Computed values

Calculations on triclinic ZnMnSiO5 (space group P-1) with r2SCAN+U shifted to the HSE06 gap yield a principal refractive index at 589 nm (33° from a) of 2.17, a n (λ = 589 nm, E at 44° to b) of 2.21 and a refractive index n for 589 nm light polarised almost normal to the a–b plane of 2.31. With DFT (r2SCAN), we obtain for orthorhombic V6Mo5Fe (space group Immm) a single-crystal elastic constant C44 of 57.3 GPa, a single-crystal elastic constant C55 of 130 GPa and a single-crystal elastic constant C66 of 61.0 GPa. With DFT (r2SCAN), we obtain for rhombohedral Ba2Pd2Ag15 (space group R-3m) an average QTAIM charge of Ba of 1.30 e, an average QTAIM charge of Pd of -0.29 e and an average QTAIM charge of Ag of -0.13 e. With DFT (r2SCAN), we obtain for trigonal Sr3Au2Zn2P4 (space group P-3m1) a calculated bandgap energy of 0.00 eV.